Formula  Case  Method  Remark  Result
amorphous silicon oxycarbide with 9% C and no H (modelled as Si42C10O64)  reaction Si-C + H2O → Si-OH + H-C of one molecule with one Si-C bond, at one 1.87 Å bond picked as typical, with the attacked Si bonded to 2 O and 2 C, and the leaving C to 4 Si at angles of 101°, 105° and 127° to the bond  PBE0-D3(BJ) on r2SCAN+rVV10 geometries  barely checked against measurements; the glass is a bond-switching model; probably about 0.2 eV too low, to judge by coupled cluster on molecules  transition-state energy (relative to the free gas and the empty glass) 2.46 eV; activation barrier (from the molecule's lowest state beside the bond) 2.33 eV
hydrogenated amorphous silicon carbonitride (SiCN:H) with 21% H (modelled as Si46N32C26H28)  reaction Si-C + NH3 → Si-NH2 + H-C of one molecule with one Si-C bond, at one 1.92 Å bond picked for a low transition state, with the attacked Si bonded to 1 H, 1 N and 2 C, and the leaving C to 1 H and 3 Si at angles of 97°, 112° and 133° to the bond  r2SCAN on r2SCAN+rVV10 geometries  barely checked against measurements; the glass is a bond-switching model; this glass's gap and easiest reactions may be those of defects; probably about 0.2 eV too low, to judge by coupled cluster on molecules  transition-state energy (relative to the free gas and the empty glass) 0.87 eV; activation barrier (from the molecule's lowest state beside the bond) 1.06 eV
amorphous SiO2 with 4.1 OH/nm²  reaction O-H* + Ru(acac)2(CO)2 → O-Ru(acac)(CO)2* + Hacac (Ru(acac)2(CO)2 = bis(acetylacetonato)dicarbonylruthenium) at a full inhibitor layer of acetic acid (bound by AcOH + OH* → C2H3O2* + H2O; 3.4 per nm²), 1.45 nm² cell  r2SCAN+rVV10  not checked against measurements; from a constrained structure, not a true saddle; one patch of a glass that a learned potential made; other bonds change too; the slab has a lower form  transition-state energy (relative to the separated reactants) 1.22 eV; shift of the transition-state energy by the inhibitor (inhibited less uninhibited surface, each at its best site) 1.43 eV
non-crystalline SiCN hydrogenated to 39 at.% H (cell formula Si36N22C28H54)  reaction Si-N + H2O → Si-OH + H-N of one molecule with one Si-N bond, lowest found in a search over such bonds  rev-vdW-DF2 on r2SCAN+rVV10 geometries  barely checked against measurements; the glass is a bond-switching model; probably about 0.2 eV too low, to judge by coupled cluster on molecules  transition-state energy (relative to the free gas and the empty glass) 0.42 eV
bare W(110) slab  reaction Si2Cl6 → Si2Cl5* + Cl* at a full inhibitor layer of (dimethylamino)trimethylsilane (bound by SiMe3(NMe2) → SiC5H14N* + ½ H2; 2.0 per nm²), 1.48 nm² cell  r2SCAN+rVV10  not checked against measurements; from a constrained structure, not a true saddle; the inhibitors move aside, over an unknown barrier; the top may be a constrained point on the way into the layer  transition-state energy (relative to the separated reactants) 0.74 eV; shift of the transition-state energy by the inhibitor (inhibited less uninhibited surface, each at its best site) 1.46 eV
amorphous Si3N4, surface groups: 4.3 NH2/nm² + 4.3 NH/nm²  reaction RuO4 → RuO4* (in which the surface's Si-N bond parts) at a full inhibitor layer of 2,2,6,6-tetramethyl-3,5-heptanedione (enol) (bound by Hthd + NH2* → C11H19O2* + NH3; 1.7 per nm²), 1.16 nm² cell  rev-vdW-DF2//r2SCAN+rVV10  not checked against measurements; a structure isn't fully relaxed; from a constrained structure, not a true saddle; its edge-sharing tetrahedra may be unusually reactive; its electronic state is in doubt; one patch of a glass that a learned potential made; other bonds change too; the slab has a lower form  transition-state energy (relative to the separated reactants) 3.33 eV; activation barrier (from the adsorbed state) 3.83 eV; shift of the transition-state energy by the inhibitor (inhibited less uninhibited surface, each at its best site) 3.01 eV
amorphous HfO2 with 6.7 OH per nm²  reaction O-H* + HfCp2Cl2 → O-Hf(C5H5)Cl2* + CpH (HfCp2Cl2 = dichlorobis(cyclopentadienyl)hafnium) at a full inhibitor layer of bis(dimethylamino)dimethylsilane (bound by SiMe2(NMe2)2 + H* → SiC4H12N* + C2H7N; 1.7 per nm²), 1.19 nm² cell  ωB97M-V//r2SCAN+rVV10  not checked against measurements; from a constrained structure, not a true saddle; one patch of a glass that a learned potential made  transition-state energy (relative to the separated reactants) 1.59 eV; activation barrier (from the adsorbed state) 2.38 eV; shift of the transition-state energy by the inhibitor (inhibited less uninhibited surface, each at its best site) 2.25 eV
bare Cu(111) slab  reaction Ta(NMe2)5 → C10H29N5Ta* + H* (by C-H scission; Ta(NMe2)5 = pentakis(dimethylamido)tantalum) at a full inhibitor layer of butanethiol (bound by BuSH → C4H9S* + ½ H2; 6.1 per nm²), less one molecule per cell,, 1.48 nm² cell  r2SCAN+rVV10  not checked against measurements; a surface atom is drawn up, over an unknown barrier; from a constrained structure, not a true saddle  transition-state energy (relative to the separated reactants) 3.12 eV; activation barrier (from the adsorbed state) 3.72 eV; shift of the transition-state energy by the inhibitor (inhibited less uninhibited surface, each at its best site) 3.77 eV
B- and P-doped silica glass with B:P:Si = 3:2:14 (simulated as Si28B6P4O75)  reaction Si-O + HF → Si-F + H-O of one molecule with one Si-O bond, at one 1.63 Å bond picked for a low transition state, with the attacked Si bonded to 4 O, and the leaving O to 2 Si at an angle of 126° to the bond  PBE0-D3(BJ) on r2SCAN+rVV10 geometries  barely checked against measurements; the glass is a bond-switching model; probably about 0.2 eV too low, to judge by coupled cluster on molecules; the highest of 2 saddles  transition-state energy (relative to the free gas and the empty glass) 0.68 eV; activation barrier (from the molecule's lowest state beside the bond) 0.85 eV
bare TiN(100)  reaction [C5H4N]* + Ru(EtCp)2 → EtCp* + [C5H4N]Ru(EtCp)* (Ru(EtCp)2 = bis(ethylcyclopentadienyl)ruthenium) at a full inhibitor layer of pyridine (bound by pyridine → C5H4N* + ½ H2; 4.5 per nm²), less one molecule per cell,, 1.78 nm² cell  optB88-vdW//r2SCAN+rVV10  not checked against measurements; a structure isn't fully relaxed; from a constrained structure, not a true saddle  transition-state energy (relative to the separated reactants) 5.14 eV
bare Mo(110) slab  reaction Hf(NMe2)4 → Hf(NMe2)3* + NMe2* (Hf(NMe2)4 = tetrakis(dimethylamido)hafnium) at a full inhibitor layer of aniline (bound by aniline → C6H6N* + ½ H2; 2.6 per nm²), 1.54 nm² cell  rev-vdW-DF2//r2SCAN+rVV10  not checked against measurements; from a constrained structure, not a true saddle  transition-state energy (relative to the separated reactants) 2.55 eV; activation barrier (from the adsorbed state) 3.31 eV; shift of the transition-state energy by the inhibitor (inhibited less uninhibited surface, each at its best site) 5.30 eV
hydrogenated amorphous silicon carbide (SiC:H) with 42% H (modelled as Si40C44H60)  reaction Si-C + H2 → Si-H + H-C of one molecule with one Si-C bond, at one 2.1 Å bond picked for a low product, with the attacked Si bonded to 4 C, and the leaving C to 4 Si at angles of 98°, 109° and 128° to the bond  r2SCAN on r2SCAN+rVV10 geometries  barely checked against measurements; the glass is a bond-switching model; other bonds change too; probably about 0.2 eV too low, to judge by coupled cluster on molecules  transition-state energy (relative to the free gas and the empty glass) 2.09 eV; activation barrier (from the molecule's lowest state beside the bond) 1.07 eV